Calculated properties

ordered In0.5Ga0.5S, isolated sheet, at the lattice parameters of InGaSe2
functional: GGA-PBEsol
remark: doubtful
electron affinity: 5.0 eV

Hf2ZrTiN4Br4, isolated sheet
functional: r²SCAN
remark: doubtful
electron affinity: 4.9 eV

ordered GeS0.5Se1.5, isolated sheet
functional: MS2
remark: doubtful
electron affinity: 5.6 eV

gallium(II) sulfide (GaS), isolated sheet, uniaxially strained by +1.6% along a shortest lattice vector
functional: SCAN
electron affinity: 3.6 eV

HfZrS4, sheet, +1.2% uniaxial strain along a shortest lattice vector
functional: HSE06@PBE
electron affinity: 4.8 eV

InGaSSe, sheet
functional: MS2
remark: doubtful
electron affinity: 4.2 eV

ZrSSe, isolated sheet, ε_biax = +1% in plane
functional: GGA-PBE
remark: doubtful
electron affinity: 5.1 eV

AgBiCl4, isolated sheet, at the lattice parameters of NaBiCl4
functional: HSEsol
electron affinity: 4.5 eV

HfPtSe2Te2, isolated sheet
functional: SCAN
remark: doubtful
electron affinity: 4.5 eV

Ga3TeSeS, sheet, +1.5% biaxial strain in its plane
functional: GGA-PBEsol
electron affinity: 4.2 eV

boron antimonide (BSb), isolated sheet
functional: r2SCAN+rVV10
electron affinity: 4.2 eV

GaSe, sheet
functional: GGA-PBEsol
remark: doubtful
electron affinity: 3.9 eV

Hf2TiS3Se3, sheet, +3% biaxial strain in its plane
functional: SCAN
remark: doubtful
electron affinity: 5.4 eV

BiInSeTe2, isolated sheet
functional: HSE
remark: doubtful
electron affinity: 4.2 eV

cadmium selenide (CdSe), isolated sheet
functional: HSE
remark: doubtful
electron affinity: 4.4 eV

Sb2SSeTe, isolated sheet, ε_biax = +4.5% in plane
functional: GGA-PBE
remark: doubtful
electron affinity: 4.8 eV